Computed values

At the HSE06 level, Mg substituting for Hf next to H at an interstitial site (Mg_{Hf}–H_{i}) in polar orthorhombic HfO2 (Pca21, #29) (remark: the host may rearrange around Mg_Hf–H_i(+2); a lower state of Mg_Hf–H_i(+2) may be missing; the host may rearrange around Mg_Hf(+1)) shows a binding energy (isolated defects minus complex) for Mg_{Hf}^{+1} + H_{i}^{+1} ⇌ (Mg_{Hf}-H_{i})^{+2} of 0.41 eV.
According to r²SCAN, Li substituting for Ga next to P substituting for N (Li_{Ga}–P_{N}) in wurtzite GaN (remark: Li_Ga–P_N(+2) can rearrange into a lower defect; Li_Ga–P_N can rearrange into a lower defect) has a binding energy (isolated defects minus complex) for Li_{Ga}^{+1} + P_{N}^{+1} ⇌ (Li_{Ga}-P_{N})^{+2} of 3.00 eV.